{"compound": "4H-SiC", "space_group": "P63mc", "system": "Ga on Si's site next to interstitial O, in its lowest form at each charge", "method": "DD-r²SCAN", "remark": "not checked against measurements", "lowest principal value of the force dipole tensor at defect charge q = 0 (positive when it dilates the crystal) [eV]": 14.0, "intermediate principal elastic dipole component, charge 0 (sign convention: positive = expansive) [eV]": 15.6, "largest principal value of the elastic dipole tensor in charge state 0 (positive for lattice expansion) [eV]": 33.4}
{"compound": "α-aluminum(III) oxide", "space_group": "#167", "system": "Te-on-O substitution, in its lowest form at each charge", "method": "DD-r²SCAN", "remark": "not checked against measurements", "lowest principal value of the force dipole tensor at defect charge q = 0 (positive when it dilates the crystal) [eV]": 34.5, "intermediate principal elastic dipole component, charge 0 (sign convention: positive = expansive) [eV]": 49.4, "largest principal value of the elastic dipole tensor in charge state 0 (positive for lattice expansion) [eV]": 60.4}
{"compound": "m-hafnium(IV) oxide", "system": "pair made of a N-on-O substitution and a Nb-on-Hf substitution, in its lowest form at each charge", "method": "DD-r²SCAN", "remark": "the supercell may bias an open shell's anisotropy; not checked against measurements", "lowest eigenvalue of the elastic dipole tensor in charge state -1, with the Fermi level at the VBM (positive for lattice expansion) [eV]": -1.3, "median eigenvalue of Pij for q = -1 and EF = Ev (positive = lattice expansion) [eV]": -0.7, "highest principal component of the elastic dipole tensor, P_max (charge state -1, Fermi level at the valence band maximum, positive for expansion of the host) [eV]": 5.3}
{"compound": "α-quartz SiO2", "space_group": "P3221", "system": "Al on Si's site next to B on Si's site, in its lowest form at each charge", "method": "DFT-r2SCAN", "remark": "the pair may not be bound; not checked against measurements", "lowest eigenvalue of the elastic dipole tensor in charge state -2, with the Fermi level at the VBM (positive for lattice expansion) [eV]": -3.2, "median eigenvalue of Pij for q = -2 and EF = Ev (positive = lattice expansion) [eV]": -2.5, "highest principal component of the elastic dipole tensor, P_max (charge state -2, Fermi level at the valence band maximum, positive for expansion of the host) [eV]": 2.1}
{"compound": "wurtzite gallium mononitride", "system": "pair made of a Mg-on-Ga substitution and a Zn-on-Ga substitution, in its lowest form at each charge", "method": "DD-r²SCAN", "remark": "not checked against measurements", "lowest principal value of the force dipole tensor at defect charge q = 0 (positive when it dilates the crystal) [eV]": 4.6, "intermediate principal elastic dipole component, charge 0 (sign convention: positive = expansive) [eV]": 5.0, "largest principal value of the elastic dipole tensor in charge state 0 (positive for lattice expansion) [eV]": 10.0}
{"compound": "β-gallium sesquioxide", "system": "pair made of a Li-on-Ga substitution and a S-on-O substitution, in its lowest form at each charge", "method": "DFT-HSE06", "remark": "not checked against measurements", "lowest eigenvalue of the elastic dipole tensor in charge state -2, with the Fermi level at the VBM (positive for lattice expansion) [eV]": 9.1, "median eigenvalue of Pij for q = -2 and EF = Ev (positive = lattice expansion) [eV]": 12.3, "highest principal component of the elastic dipole tensor, P_max (charge state -2, Fermi level at the valence band maximum, positive for expansion of the host) [eV]": 16.7}